Computed values

WC predicts that In(Zn) in Cd₂ZnWO₆ [No. 14] (1 in 4) (remark: doubtful: it includes the strain energy of another functional's geometry) has a substitution energy of 0.84 eV.
r2SCAN+SOC predicts that Pd substituting for Cu in Nb5Cu4Si4 [I4/m] (1 in 12) has a substitution energy of -0.40 eV.
DFT (PBEsol) predicts that the (101) surface of Ta3Mo2Fe [P4/mmm] (9.0 Å film) has a net moment of 0.03 μB/atom.
r2SCAN+D3(BJ) gives InGaSSe [C2/m] a lattice constant a of 10.68 Å, a lattice constant b of 3.851 Å and a lattice constant c of 10.12 Å.
DFT (r2SCAN) predicts that Fe₂Co₂Al [No. 166] has a density of states within about 0.2 eV of the Fermi level of 0.430 states/eV per atom, a spin polarisation near the Fermi level of -27.36 % and a largest spin moment on one atom of 2.794 μB.
DFT (r2SCAN) predicts that Ba3MgLa3Se8 [R-3m] has a density of states within about 0.4 eV of the Fermi level of 0.254 states/eV per atom.
DFT (LDA) predicts that a neutral H interstitial in TaWMo2N4 [P-3m1] (32-atom cell) has a density of states within about 0.4 eV of the Fermi level of 0.360 states/eV per atom.
DFT (PBEsol) predicts that RhNiCu₂ [No. 166] has an elastic constant C12 of 154.0 GPa, an elastic constant C13 of 129.6 GPa, an elastic constant C33 of 353.8 GPa, an elastic constant C44 of 72.24 GPa, a largest spin moment on one atom of 0.351 μB and a Poisson's ratio (Hill average) of 0.320.